DFT results

## CoTe2 (P6_3/mmc)
DFT (LDA) results
remark: doubtful: it includes the strain energy of another functional's geometry
energy difference ΔE with respect to the Pnnm phase: 151.5 meV per atom